Simulation summary

Task: estimate the r2SCAN result for iridium diffusion via vacancies in niobium nitride [P-6m2, no. 187] (Nb-site substitutional–vacancy pair, vacancy also on the Nb site) (remark: not checked against measurements).
Answer: solute–vacancy binding enthalpy at 0 K (positive when the pair is bound) 1.46 eV

Q: What does optB86b-vdW give for monolayer HfS2 on a polar monolayer of CuBiP2S6 (√3×√3 on 1×1 cells, rotated by 30°, the polar layer strained to fit, the polar layer's dipole towards HfS2, which lies on its side with the Cu) (remark: not checked against measurements)?
A: The valence band offset (VBO) of HfS2 measured upward from the polar layer's valence band edge is -0.442 eV, the energy of the highest HfS2 valence state with respect to the vacuum underneath the polar layer is -6.761 eV and the conduction band edge E_c of HfS2 with respect to the vacuum level beneath the polar layer is -5.580 eV.

Q: What does r²SCAN+rVV10 give for the reaction Ga-O + HBr → Ga-Br + H-O of one molecule with one Ga-O bond in amorphous InGaZnO4 (at one 1.87 Å bond picked for a low transition state, with the attacked Ga bonded to 5 O, and the leaving O to 2 Ga and 1 Zn at angles of 115° and 123° to the bond) (remark: a learned potential made the glass; other bonds change too; the molecule falls apart with no barrier; the attacked bond doesn't fully break; includes a lasting rearrangement of the glass)?
A: The reaction-energy zero-point correction ΔZPE (free gas and pristine glass as reference) is 0.13 eV.

Task: estimate the r²SCAN+rVV10 result for a 3-atom Zn cluster on Ag(111) (lowest form found, unreacted with the surface) (remark: this method missed its lab check).
Answer: binding energy per atom relative to isolated adatoms (positive = bound) 0.20 eV, energy to remove one atom from the cluster as an isolated adatom 0.46 eV, ΔE per atom relative to bulk metal 0.40 eV and energy released per atom on forming the adsorbed cluster from free gas-phase atoms (positive if exothermic) 1.28 eV

Task: estimate the r²SCAN ΔSCF result for an O atom (neighbours In at 2.20 Å (which has 6 O), In at 2.22 Å (6 O), In at 2.23 Å (5 O), In at 2.28 Å (5 O); 2.51 Å from the defect) at interstitial H (charge -1; as H on metal; nearest metals In at 1.9 Å, In at 1.9 Å, Ga at 3.2 Å, Ga at 3.3 Å and Ga at 3.3 Å) in a-InGaZnO (In:Ga:Zn = 3:1:1) (remark: not checked against measurements; a learned potential made the glass; usually not the lowest form at this charge; without the cell's charged background, about 0.2 eV higher per unit of positive charge).
Answer: O 1s binding energy relative to the average for oxygen in the defect-free film -0.44 eV

Task: estimate the ωB97M-V/SMD//B3LYP-D4 with no outer waters result for [V(C2H5O7P2)(OH)(H2O)3]− in water (octahedral, triplet, ligand bound by 2 phosphoryl O, protonated at alcohol O and phosphoryl O; ligand, in any protonation state: 1-hydroxyethane-1,1-diphosphonate).
Answer: V charge in Knizia's intrinsic atomic orbital scheme 1.43 e, intrinsic atomic orbital (IAO) charge of the 1-hydroxyethane-1,1-diphosphonate ligand -2.21 e, IAO charge per coordinated H2O (avg.) 0.10 e, net charge of the coordinated OH group in the intrinsic atomic orbital basis -0.50 e, IAO charge on the most positive H 0.438 e and spin population on V 1.98

Task: estimate the harmonic transition-state theory on optB88-vdW//rev-vdW-DF2 result for the surface reaction CH3CH(CH3)OH* → CH3CH(CH3)O* + H* over Mo(110) in the presence of 2.3 adsorbed acac groups per nm² (1.75 nm² cell, acac: acetylacetonate) (remark: the same calculation in rev-vdW-DF2 missed its lab check on clean surfaces' barriers; the layer has a lower arrangement that the search missed; any barrier to entering the layer is left out; may be too fast, as any rise to the separated fragments isn't counted).
Answer: log₁₀ of the reaction probability per gas-surface collision at 300 °C, without blocking by the layer -0.1

Task: estimate the TASK on r²SCAN geometries result for GaAlAs2:C (P-4m2, [C] = 6.8×10²⁰ cm⁻³, 6.25% of Ga sites) (ordered alloy, neutral dopants in a periodic supercell, undoped r2SCAN lattice parameters, without SOC) (remark: not checked against measurements).
Answer: theoretical mean energy of the minority-spin in-gap impurity band above the valence band maximum 1.54 eV, theoretical bottom of the dopant-induced minority-spin band in the bandgap, referenced to the top of the valence band 1.04 eV, theoretical minority-spin in-gap impurity band maximum above the valence band edge 1.68 eV, occupancy of the minority-spin in-gap impurity band 12 %, C contribution to the minority-spin impurity band in the band gap 21 % and fraction of the minority-spin in-gap impurity band localized on the nearest neighbors of C 37 %

Task: estimate the PBEsol result for the band of the N-C stretch of CH2 bonded to N and Ru (mixed with the N-C stretch of CH3 bonded to N; one mode per cell) at the reacting site after the step NMe2* → MeN=CH2* + H* (earlier: NMe2 is adsorbed alone) on clean Ru(0001) surface (A_cell = 1.0 nm²) (remark: such values missed their lab check in r2SCAN+rVV10; the product may have lower forms).
Answer: ν̃_harm 924 cm-1

Task: estimate the G0W0@ωB97X-D3(BJ)//ωB97X-D3(BJ) result for gaseous MoO2Cl2(NHMe2) (name: dichloro(dimethylamine)dioxomolybdenum) (remark: not checked against measurements).
Answer: binding energy of occupied level 13, counted from the highest, with levels of like energy grouped 14.9 eV, binding energy of occupied level 14, counted from the highest, with levels of like energy grouped 15.0 eV, binding energy of occupied level 15, counted from the highest, with levels of like energy grouped 16.5 eV, binding energy of occupied level 16, counted from the highest, with levels of like energy grouped 17.2 eV, binding energy of occupied level 17, counted from the highest, with levels of like energy grouped 18.3 eV and binding energy of occupied level 18, counted from the highest, with levels of like energy grouped 22.4 eV

Task: estimate the r2SCAN result for an O atom (bonded to 1 In, 1 Ga and 1 Zn; 3.73 Å from the defect) at an O vacancy holding one H (charge -1; as H on metal; the missing O was bonded to 2 In and 2 Zn; nearest metals In at 2.0 Å, Zn at 2.0 Å, In at 2.1 Å, Zn at 2.3 Å and Ga at 3.4 Å) in a-InGaZnO (In:Ga:Zn = 2:1:2) (remark: such values missed their lab check; a learned potential made the glass; it may ionize in a larger cell; metals trap two of the electrons, and in HSE06 such forms are almost never as stable as charge +1).
Answer: NQCC C_Q for ¹⁷O 3.70 MHz and EFG tensor asymmetry 0.49

Q: What does HSE06 on r²SCAN+rVV10 geometries give for Pca2₁ Hf0.5Zr0.5O2 with 3.12% Sr on cation sites, compensated by vacancies on 1.56% of O sites (polar-phase (111) in-plane lattice, ε_∥ = 0%, this phase in its lowest-energy epitaxial orientation, single quasirandom Zr16Hf15SrO63 supercell) (remark: not checked against measurements)?
A: The top of the occupied states relative to that of the polar orthorhombic Pca2_1 film, anion-aligned is 0.00 eV and the CBO with respect to the polar Pca21 film, aligned at the anions is 0.00 eV.

Q: What does r2SCAN give for indium diffusion via vacancies in TiTaN2 [I41/amd, no. 141] (ordered compound, not a random alloy, X_N–V_N pair (X = migrating atom)) (remark: not checked against measurements)?
A: The solute–vacancy binding enthalpy at 0 K (positive when the pair is bound) is 0.55 eV.

Q: What does HSE06-D3//r²SCAN+rVV10 give for O3 on the fully Ge–H terminated Ge(110) surface (coverage 0.74 per nm², reacted: split into O2 (on Ge) and O (on Ge), 1 O-O bond opened) (remark: not checked against measurements; other products may be lower)?
A: The reactive adsorption energy from the gas (negative if exothermic) is -4.43 eV.

Q: What does r²SCAN+rVV10 give for the band of the O-H stretch of hydrogen-bonded OH bonded to Si (the lower in wavenumber of 2 such; one mode per cell) at the reacting site after the step Hf-O-H* + AlMe3 → Hf-O-AlMe2* + CH4 (earlier: HfCl4 binds at O-H and loses Cl as HCl, then H2O replaces the grafted group's Cl with OH, releasing HCl (three times)) on (101) surface of α-cristobalite SiO2 with 4.9 Q³ silanols/nm² (A_cell = 1.6 nm²) (remark: the product may have lower forms)?
A: The mean length of the bonds involved in the stretch is 0.995 angstrom, the interatomic force constant along the bond axis, from the Cartesian Hessian is 34.7 eV/Å² and the H-bond contact distance between H and O is 1.67 angstrom.

Task: estimate the LAK on r²SCAN geometries result for an O atom (bonded to 4 In; 3.93 Å from the defect) at interstitial H (charge -1; as H on metal; nearest metals In at 1.9 Å, In at 2.0 Å, In at 2.8 Å, In at 3.0 Å and In at 3.3 Å) in In2O3 in the amorphous state (remark: such values missed their lab check; a learned potential made the glass; usually not the lowest form at this charge).
Answer: NQCC C_Q for ¹⁷O -1.88 MHz

Task: estimate the ωB97M-V/SMD//B3LYP-D4 result for the aqueous oxidation of the Ge-Si bond of GeH(SiH3)2-SiH3 (a cluster model of SiGe) by ClO⁻ (3 further explicit waters, etchant at 1 mol/L, multistep oxidation) (remark: this method missed its lab check; the change with temperature is unreliable; only the oxidant's O transfer was searched, and its Cl transfer may be much faster; ωB97M-V's barriers for Ge and SiGe are far above those from measured etch rates).
Answer: ΔG‡(80 °C, largest rise from reactants or any earlier minimum) 62.2 kJ/mol and lg(k/s⁻¹) per bond from Eyring theory at 80 °C and c(etchant) = 1 mol/L 3.7

Task: estimate the LAK on r²SCAN geometries result for a Zn atom (bonded to 4 O; 3.92 Å from the defect) at interstitial H (charge +1; as a hydroxyl; nearest metals Zn at 2.4 Å, Zn at 2.5 Å, Zn at 2.6 Å, In at 2.7 Å and Zn at 3.0 Å) in amorphous In-Zn mixed oxide with a molar In-to-Zn ratio of 1:2 (remark: such values missed their lab check; a learned potential made the glass).
Answer: ⁶⁷Zn quadrupole coupling constant (C_Q) -17.9 MHz

Task: estimate the RPBE on r²SCAN geometries result for bismuth diffusion via vacancies in molybdenum phosphide [P-6m2, no. 187] (substitutional on the Mo site, paired with a Mo vacancy, chemical potentials limited by the elemental phases or spontaneous vacancy formation, competing compounds neglected) (remark: the same calculation in r2SCAN missed its lab check; a structure wasn't relaxed in its final electronic state; a saddle isn't fully relaxed; an upper bound; diffusion in real samples may be far faster).
Answer: activation energy of diffusion with equilibrium vacancies, Mo-rich 5.40 eV and activation energy of diffusion with equilibrium vacancies, P-rich 4.15 eV

Q: What does PBEsol on HSE06 geometries give for the V(Si)–V(O) center in zirconium silicate [I41/amd, no. 141] (charge -1, spin 1/2, about C1 symmetry, nucleus: Zr with 8 O at 1.92 to 2.38 Å, 4.51 Å from the atom with the most spin) (remark: this charge is never the stable one; the isotropic part is numerically unsure by about 3 MHz; the isotropic part lacks core polarization)?
A: The ⁹¹Zr Fermi contact term A_iso is -9.89 MHz.

Q: What does PBEsol on rescaled r²SCAN geometries (VASP) give for interstitial He at the coherent twin boundary on (111) in aluminum [Fm-3m, no. 225] (remark: not checked against measurements)?
A: The segregation energy at the lowest-energy site in the fault (negative = bound) is -0.177 eV.

Q: What does r²SCAN+rVV10//rev-vdW-DF2 give for solid Cr(C16H22Si2) (C16H22Si2 has SMILES C[Si](C)(c1ccccc1)[Si](C)(C)c1ccccc1) (orthorhombic molecular crystal, Pnma (No. 62), Z = 4) (remark: the same calculation in rev-vdW-DF2 missed its lab check on differences between like compounds)?
A: The energy of sublimation in the static-lattice approximation is 127.8 kJ/mol and the enthalpy of sublimation at 298 K is 123.0 kJ/mol.

Task: estimate the DD-PBE0 on HSE06 geometries result for C on N's site next to Zr on Al's site in wurtzite AlN [P63mc] (charge +1, spin 1/2, about C3v symmetry, nucleus: Al with 3 N at 1.87 to 1.89 Å and 1 C at 1.97 Å, 1.97 Å from the atom with the most spin, mean of 3 alike).
Answer: ²⁷Al nuclear quadrupole coupling constant (NQCC) 2.81 MHz and net unpaired spin inside the atomic Voronoi polyhedron 0.006 electrons

Task: estimate the PBEsol on HSE06 geometries result for a Si vacancy (charge +2; 5.8 Å into the 4H-SiC from the interface at the Si face (0001) of 4H-SiC; nearest its centre are C at 0.5 Å, C at 1.6 Å and C at 1.6 Å) in a stack of SiO2 on the polar faces of 4H-SiC (remark: atoms' shifts narrowly missed their lab check; one small model of the interface; atoms move off their sites).
Answer: initial-state shift in the 1s binding energy of one carbon atom caused by the defect centered 0.5 Å away 3.96 eV, mean initial-state C 1s core-electron binding energy shift (ΔCEBE) induced by the defect on 2 atoms lying 1.6 Å from its centre, the lower in value of 2 classes at that radius 1.85 eV, defect-induced C 1s BE shift without final-state effects (one atom 1.6 Å from the defect center, higher signed value of the 2 site types there) 1.93 eV, initial-state shift in the 2p binding energy of one silicon atom caused by the defect centered 2.8 Å away 1.24 eV, mean initial-state Si 2p core-electron binding energy shift (ΔCEBE) induced by the defect on 2 atoms lying 3.0 Å from its centre, the lower in value of 2 classes at that radius 0.79 eV and defect-induced Si 2p XPS binding energy shift in the initial-state approximation, averaged over the 2 atoms forming the higher-valued of 2 sets located 3.0 Å from the center of the defect 0.94 eV

Task: estimate the ωB97M-V/SMD//B3LYP-D4 with no outer waters result for the aqueous conversion of [Ca(SO4)(OH)(H2O)5]⁻ (distorted pentagonal bipyramidal, singlet, ligand bound by 1 sulfuryl O) to [Ca(SO4)(OH)(H2O)6]⁻ (dodecahedral, singlet, ligand bound by 1 sulfuryl O) (balanced by liquid water; ligand, in any protonation state: sulfate) (remark: not checked against measurements).
Answer: ΔG° at 25 °C 7.0 kJ/mol

Task: estimate the r2SCAN result for the H(i)–Be(C) center in carbon [Fd-3m, no. 227] (Cs-symmetric defect, net charge 0) (remark: may depend on the cell's size and k-points).
Answer: length of the defect's H-C bond 1.096 angstrom, length of the defect's Be-H bond 1.240 angstrom and net spin magnetic moment 1 Bohr magnetons

Task: estimate the RPBE result for a single Sb adatom at an A step (with a square microfacet) of Os(0001) (remark: the same calculation in r2SCAN+rVV10 missed its lab check on barriers).
Answer: migration barrier on the upper terrace, by hopping 0.214 eV, step-edge diffusion barrier (hopping along the step's foot) 0.659 eV, hopping barrier for interlayer transport down the step, measured from the upper-edge site 0.133 eV and Ehrlich–Schwoebel barrier for hopping (step-descent saddle energy minus terrace saddle energy) -0.161 eV

Q: What does transition-state theory on r²SCAN+rVV10 give for one Kr atom in SnO2 in the amorphous state (remark: not checked against measurements; a learned potential made the glass; uncertain by an order of magnitude or more; a real film may be far more permeable; in some cells a lower path may be missing, or what the saddle joins is unconfirmed, or one of the path's saddles is unconfirmed, so the barrier may be too low, or the top is approximate, as no saddle converged)?
A: The decadic logarithm of the gas permeability coefficient in mol/(m s Pa), low-concentration limit, 25 °C, median of 5 model cells is -116.0, the decadic logarithm of the gas permeability coefficient in mol/(m s Pa), low-concentration limit, 200 °C, median of 5 model cells is -78.5 and the decadic logarithm of the gas permeability coefficient in mol/(m s Pa), low-concentration limit, 400 °C, median of 5 model cells is -59.6.

Q: What does HSE06 give for the Ca(Ga)–Ca(Ga) center in gallium nitride (charge -1, spin 1/2, about Cs symmetry, nucleus: Ca with 4 N at 2.20 to 2.24 Å, part of the defect, 2.24 Å from the atom with the most spin) (remark: the isotropic part lacks core polarization)?
A: The ⁴³Ca Fermi contact coupling is -17.6 MHz and the anisotropic ⁴³Ca hyperfine constant b (A∥ = a + 2b) is -5.85 MHz.

Task: estimate the RPBE result for trivalent Ge center back-bonded to two Ge atoms and one O atom near the Ge(001)/Al2O3 interface (0.9 Å into the Ge from interface 1, the upper (001) face of Ge against Al2O3, total charge 0, reaction: Ge• + HCl → Ge-Cl + H) (remark: one path at one site in one model; not checked against measurements).
Answer: reaction energy for infinitely separated reactants and products 1.87 eV

Task: estimate the PBEsol on r²SCAN+rVV10 geometries result for rock-salt MgO with 2 Zr in place of Mg and 4 Li in place of Mg in a 16 f.u. cell (lowest-energy configuration found, zero stress, space group C2/m, pseudocubic axes with a ≤ b ≤ c) (remark: not checked against measurements).
Answer: a-axis Born effective charge averaged over the Li atoms 1.18 e, average Born effective charge of Li along the b axis 1.07 e, site-averaged BEC of Li along c 1.07 e, a-axis Born effective charge averaged over the Mg atoms 1.98 e, average Born effective charge of Mg along the b axis 2.04 e and site-averaged BEC of Mg along c 2.04 e

Q: What does r²SCAN on r²SCAN+rVV10 geometries give for an O atom (bonded to C; O-C 1.14 Å; one of 3 alike) of intact adsorbed Mo(CO)6 on adsorbate-free β-Ga2O3(010) (adsorbed at a surface density of 0.73 × 10¹⁴ per cm²) (remark: the surface is metastable, as it has a lower form)?
A: The net Bader charge of the oxygen atom in the ground state is -1.12 e, the final-state Bader charge of O, including the core-hole charge is -0.68 e, the ΔN_Bader of the adsorbate (core-hole state minus ground state, overestimates charge transfer) is 0.21 and the max–min spread in initial-state O 1s chemical shifts among like atoms is 0.23 eV.